Simulation summary

| compound | space group | functional | remark | bulk modulus [GPa] |
|---|---|---|---|---|
| CdSn2As2 | R-3m | PBEsol | - | 58 |
| InWO4 | Cmmm, orthorhombic | MACE-MPA-0 (machine-learned potential) | doubtful: it relaxed to a cell whose proportions differ from the given one's by over 8% | 182 |
| Pt10CuNi | Imm2, orthorhombic | PBEsol | - | 265 |
| LaAuZn2Sn | I4mm, tetragonal | PET-MAD-S 1.6 (machine-learned potential) | - | 81 |
| Ta3Ge5As | C2 | PBEsol | - | 163 |
| Ti2RhPtAl2 | P-6m2 | r²SCAN | - | 171 |
| Hg7Se2Te5 | R3m, rhombohedral | Stillinger-Weber (force field) | - | 45 |
| BaRhNiGa2 | I-4m2, tetragonal | HSE06 | - | 55 |
| PtAl5 | P-3m1, trigonal | PET-OMat-S (machine-learned potential) | - | 91 |
| TiZr3S5Se3 | P3m1, trigonal | rVV10 | - | 37 |
| Li2ThSnSe4 | P2/m, monoclinic | PBEsol | - | 40 |
| HfZrSe2Te2 | C2/m, monoclinic | rVV10 | - | 30 |